DFT results

crystal, symmetry, case, theory, result
KCsTe, F-43m, keeping the CsKSe lattice, DFT-LDA, Voigt–Reuss–Hill shear modulus 1.10 GPa; modulus of elasticity (Hill average) 3.26 GPa; single-crystal elastic constant C11 34.52 GPa; single-crystal elastic constant C12 27.85 GPa; single-crystal elastic constant C44 0.40 GPa
Ga4AlP2Sb3, R3m, -, PET-OMat-S (machine-learned potential), Voigt–Reuss–Hill shear modulus 31.37 GPa; modulus of elasticity (Hill average) 78.55 GPa; single-crystal elastic constant C11 97.57 GPa; single-crystal elastic constant C12 33.22 GPa; single-crystal elastic constant C13 25.24 GPa; single-crystal elastic constant C33 112.8 GPa